First-principles data

Task: estimate the PBEsol result for a neutral Al vacancy in ScAlN2 [P-4m2] (32-atom cell).
Answer: net spin magnetisation per cell 3 μ_B and largest local spin magnetic moment μ_spin 0.392 μ_B

Q: What does LAK give for an Ag-for-Cd substitution in CdMgSTe [P3m1, No. 156] (under +1% of biaxial strain in the (0001) plane (on the ordered crystal's own axes), 25% Ag) (remark: doubtful: the moment doesn't fit the electron count, so bands are partly filled on this k-mesh)?
A: The net spin magnetisation per cell is 0.522 μ_B and the largest local spin magnetic moment μ_spin is 0.128 μ_B.

Task: estimate the PBEsol result for a Ge-for-B substitution (site 1 of 2) in B₂ClLaO₄ [P1̄, No. 2] (1 in 8).
Answer: net spin magnetisation per cell 1 μ_B and largest local spin magnetic moment μ_spin 0.130 μ_B

Q: What does HSEsol give for a neutral O vacancy defect (next to 2 Nb) in Ba₂FeNbO₆ [P4/mmm, No. 123] (30-atom cell) (remark: not the ground state)?
A: The net spin magnetisation per cell is 13.67 μ_B and the largest local spin magnetic moment μ_spin is 3.889 μ_B.

Q: What does HSE06 give for a neutral C vacancy (site 2 of 2) in graphite (C) [P63/mmc] (48-atom cell) (remark: doubtful)?
A: The net spin magnetisation per cell is 0.500 μ_B and the largest local spin magnetic moment μ_spin is 0.038 μ_B.

Task: estimate the RPBE result for a neutral Be vacancy defect (3-fold site) in BaBe₃O₄ [P6̄2c, No. 190] (64-atom cell).
Answer: net spin magnetisation per cell 2 μ_B and largest local spin magnetic moment μ_spin 0.504 μ_B

Task: estimate the PBEsol result for a N-for-C substitution (site 3 of 3) in 6H-CSi [P6₃mc, No. 186] (4.17% N) (remark: doubtful).
Answer: net spin magnetisation per cell 0.304 μ_B and largest local spin magnetic moment μ_spin 0.016 μ_B

Q: What does PBE+D3(BJ) give for a neutral N interstitial in wurtzite AlN [P63mc] (36-atom cell)?
A: The net spin magnetisation per cell is 1 μ_B and the largest local spin magnetic moment μ_spin is 0.654 μ_B.

Task: estimate the WC result for As substituting for Se in Mg3S2Se [P-3m1] (1 in 4) (remark: doubtful: the moment doesn't fit the electron count, so bands are partly filled on this k-mesh).
Answer: net spin magnetisation per cell 0.555 μ_B and largest local spin magnetic moment μ_spin 0.218 μ_B

Q: What does PBE give for a neutral Cu interstitial in Ce2SnSiO8 [I-4m2] (36-atom cell)?
A: The net spin magnetisation per cell is 1 μ_B and the largest local spin magnetic moment μ_spin is 0.281 μ_B.

Q: What does r2SCAN give for a Bi-for-Pb substitution in α-F₂Pb [Pnma, No. 62] (1 in 8)?
A: The net spin magnetisation per cell is 1 μ_B and the largest local spin magnetic moment μ_spin is 0.533 μ_B.

Q: What does r2SCAN+D3(BJ) give for Se substituting for Cl (next to 2 Zn) in MgZnCl4 [P-4m2] (12.5% Se)?
A: The net spin magnetisation per cell is 0.998 μ_B and the largest local spin magnetic moment μ_spin is 0.544 μ_B.

Q: What does PBEsol give for a neutral Ba vacancy defect in Ba₂O₆TiZr [Fm3̄m, No. 225] (40-atom cell) (remark: doubtful: the moment doesn't fit the electron count, so bands are partly filled on this k-mesh)?
A: The net spin magnetisation per cell is 0.663 μ_B and the largest local spin magnetic moment μ_spin is 0.029 μ_B.

Q: What does PBE give for a neutral S vacancy (next to 3 Mg and 2 Mn) in MgMnS2 [Pm] (32-atom cell)?
A: The net spin magnetisation per cell is 0.001 μ_B and the largest local spin magnetic moment μ_spin is 4.174 μ_B.

Q: What does PW91 give for a Mn-for-Cd substitution in hexagonal CdTe (under +1.6% of biaxial strain in the (0001) plane, 5.56% Mn)?
A: The net spin magnetisation per cell is 5 μ_B and the largest local spin magnetic moment μ_spin is 4.383 μ_B.

Task: estimate the LDA result for a N-for-O substitution in CuInO₂ [P6₃/mmc, No. 194] (25% N) (remark: doubtful: the moment doesn't fit the electron count, so bands are partly filled on this k-mesh).
Answer: net spin magnetisation per cell 0.638 μ_B and largest local spin magnetic moment μ_spin 0.251 μ_B

Task: estimate the PBEsol result for a Ge-for-B substitution in calcite-type AlBO₃ (1 in 8).
Answer: net spin magnetisation per cell 1 μ_B and largest local spin magnetic moment μ_spin 0.372 μ_B

Q: What does PBEsol give for a N-for-O substitution (site 2 of 3) in Al₂O₃ [R3m, No. 160] (1 in 21)?
A: The net spin magnetisation per cell is 0.999 μ_B and the largest local spin magnetic moment μ_spin is 0.459 μ_B.

Task: estimate the r2SCAN result for a Bi-for-Ge substitution (site 2 of 3) in Ge₃N₈Si₃ [Pm, No. 6] (1 in 6) (remark: doubtful: the moment doesn't fit the electron count, so bands are partly filled on this k-mesh).
Answer: net spin magnetisation per cell 0.501 μ_B and largest local spin magnetic moment μ_spin 0.101 μ_B

Task: estimate the PBEsol result for a neutral In vacancy defect in AlGaIn₂O₆ [P6̄m2, No. 187] (30-atom cell).
Answer: net spin magnetisation per cell 3 μ_B and largest local spin magnetic moment μ_spin 0.301 μ_B

Task: estimate the PBE+D3 result for a Cd-for-In substitution in AlAs₃GaIn [Pmm2, No. 25] (1 in 4) (remark: doubtful).
Answer: net spin magnetisation per cell 0.025 μ_B and largest local spin magnetic moment μ_spin 0.004 μ_B

Task: estimate the r2SCAN result for a Sn-for-Sb substitution in AsGa₄P₂Sb [R3m, No. 160] (1 in 4) (remark: doubtful: the moment doesn't fit the electron count, so bands are partly filled on this k-mesh).
Answer: net spin magnetisation per cell 0.556 μ_B and largest local spin magnetic moment μ_spin 0.057 μ_B

Task: estimate the PBEsol result for a neutral S vacancy defect in CsLuS₂ [P6₃/mmc, No. 194] (32-atom cell) (remark: doubtful).
Answer: net spin magnetisation per cell 0.667 μ_B and largest local spin magnetic moment μ_spin 0.064 μ_B

Task: estimate the rVV10 result for a Bi-for-Te substitution in Mo₂Se₇TeW₂ [Cm, No. 8] (1 in 4).
Answer: net spin magnetisation per cell 0.985 μ_B and largest local spin magnetic moment μ_spin 0.137 μ_B